Calculated properties

We ran r2SCAN+rVV10 on RbH2I3 [P-1] and found that its formation energy per atom is -0.55 eV/atom. When Hf4CN3 [Pm-3m] is calculated with r2SCAN, the formation energy per atom is -1.73 eV/atom. We ran r2SCAN on CrP2 [C2/m] and found that its formation energy per atom is -0.35 eV/atom. We ran r2SCAN on the random-alloy phase of RuxGe1−xO2 (x = 0.75) [P4_2/mnm] and found that its formation energy per atom is -1.33 eV/atom. When BaFe2(P2O7)F2 [Pmmn] is calculated with r2SCAN+U, the formation energy per atom is -2.68 eV/atom. When the random-alloy phase of Cu2Hg0.75Mn0.25SiS4 [Pmn2_1] is calculated with r2SCAN, the formation energy per atom is -0.55 eV/atom. We ran r2SCAN+rVV10 on La2C [R-3m] and found that its formation energy per atom is -0.22 eV/atom. We ran r2SCAN+rVV10 on the random-alloy phase of SnxY1−xTe (x = 0.5) [Fm-3m] (remark: The cell didn't keep the structure that is given, since its atoms moved up to 3.8 Å from their sites and it was strained by 8%, so its values are those of a distorted form) and found that its formation energy per atom is -0.96 eV/atom.